isolated slab with 8 metal-atom layers built from bulk P21/c ZrO₂ in the (-101) orientation, uncapped, biaxial strain: +1.5%
functional: r²SCAN+rVV10
remark: not checked against measurements
bulk in-plane stress parallel to the 5.31 Å cell axis at the film's strain (negative if compressive): 5.58 GPa
in-plane normal stress of the equally strained bulk transverse to the 5.31 Å lattice vector (positive in tension): 5.13 GPa
magnitude of the in-plane shear component of the bulk stress tensor at the same strain (x along the 5.31 Å cell vector): 0.02 GPa
in-plane surface stress τ in the direction of the 5.31 Å cell vector (positive in tension): -3.97 N/m
in-plane surface stress normal to the 5.31 Å lattice vector (positive = tensile): 1.19 N/m
absolute value of the shear surface stress τ_xy with x parallel to the 5.31 Å lattice vector: 0.02 N/m